HSE12s predicts that the (010) facet of double perovskite La2ZnIrO6 (5.7 Å thin film) (remark: doubtful: this k-mesh is coarse for a metal) has an electron affinity χ of 3.61 eV. TM predicts that a (11-20) film of SrCuAs (thickness ≈ 8 Å, indices referred to the ordered cell) has an electron affinity χ of 3.05 eV. HSE06 gives the (010) facet of strontium arsenide in Immm, orthorhombic (11.9 Å thin film) an electron affinity χ of 2.56 eV. HSE06 gives the (11-20) facet of MgCd4S3Se2 in R3m, rhombohedral (4.2 Å thin film) an electron affinity χ of 3.40 eV. r2SCAN predicts that the (11-20) facet of KZnP in P-6m2, hexagonal (8.1 Å thin film) has an electron affinity χ of 2.08 eV. HISS predicts that the (11-20) facet of Sr3SSe2 in P-3m1, trigonal (6.5 Å thin film) has an electron affinity χ of 2.21 eV. r2SCAN predicts that a sheet of SnTiO3 has an electron affinity χ of 3.21 eV. r2SCAN gives the (010) facet of Rb2HOCl in P2_1/m, monoclinic (8.8 Å thin film) an electron affinity χ of 1.04 eV. PBEsol gives the (001) facet of gadolinium disulfide in P2_1/c, monoclinic (15.5 Å thin film) an electron affinity χ of 4.01 eV. PBEsol gives neutral V_Se (next to 2 Sb and 1 Sc) in a sheet of ScSbSe2Te (calculated in a cell of 30 atoms) (remark: doubtful) an electron affinity χ of 4.15 eV. r2SCAN predicts that the (010) facet of M'-ytterbium tantalate (10.7 Å thin film) (remark: 4f levels left out) has an electron affinity χ of 3.41 eV. TASK gives a sheet of InAlSe3 in R3m, rhombohedral (1-layer) (remark: doubtful) an electron affinity χ of 4.46 eV. HSE06 gives the (010) surface of Rb2BaSn2Se4 in C2/m (8.5 Å film) an electron affinity χ of 2.25 eV. PBEsol predicts that the (100) facet of La2GeS5 in Pbam, orthorhombic (7.7 Å thin film) has an electron affinity χ of 5.37 eV. HSE06 gives As_S (site 2 of 2) in a sheet of ZrS2I2 (on 1 of 12 sublattice sites) an electron affinity χ of 4.84 eV. r²SCAN+rVV10 predicts that the (001) facet of Cu2HfS2Se in C2/m, monoclinic (13.3 Å thin film) has an electron affinity χ of 3.75 eV. SG4 predicts that Zn substituting for Cd in a sheet of CdBr2 (1 in 12) has an electron affinity χ of 3.64 eV. r²SCAN+D3(BJ) gives a sheet of rhodium(III) bromide in C2/m, monoclinic (2-layer) an electron affinity χ of 4.73 eV. BEEF-vdW predicts that the (11-20) surface of CdHg3Se2Te2 in R3m (6.7 Å film) has an electron affinity χ of 4.54 eV. r²SCAN+rVV10 gives a sheet of Mg2Al2S3Te2 in P-3m1, trigonal (2-layer) an electron affinity χ of 2.87 eV. WC predicts that the (010) facet of CsAsH2 in Cm, monoclinic (11.9 Å thin film) has an electron affinity χ of 1.36 eV. PBEsol predicts that the (10-10) facet of magnesium sulfide in P6_3mc, hexagonal (3.5 Å thin film) has an electron affinity χ of 3.65 eV. HISS+SOC predicts that the (010) surface of Hf2RuPdBi2 in I-42d (9.0 Å film) has an electron affinity χ of 3.78 eV. PBEsol predicts that the (100) facet of In3P2As in C2, monoclinic (6.3 Å thin film) has an electron affinity χ of 4.57 eV. HSEsol predicts that the (100) facet of RhAsTe in Pca2_1, orthorhombic (9.2 Å thin film) has an electron affinity χ of 4.78 eV. vdW-DF2 gives the (100) surface of TaNO in I41md (7.8 Å film) an electron affinity χ of 4.66 eV. r2SCAN predicts that the (11-20) facet of CsSmS2 in R-3m, rhombohedral (4.2 Å thin film) has an electron affinity χ of 4.16 eV. PBEsol predicts that a sheet of Sb2SeTe2 has an electron affinity χ of 4.58 eV. HSE06 gives the (101) facet of tetragonal calcium chloride (13.9 Å thin film) an electron affinity χ of 1.81 eV. HSE06 predicts that the (110) facet of monoclinic wolframite scandium niobate (11.0 Å thin film) has an electron affinity χ of 2.98 eV. HSE06 predicts that the (110) facet of rubidium aluminate in I-42d, tetragonal (7.9 Å thin film) has an electron affinity χ of 1.30 eV. rVV10 predicts that a sheet of Ga2SeS in Pmn2_1, orthorhombic (1-layer) has an electron affinity χ of 4.25 eV.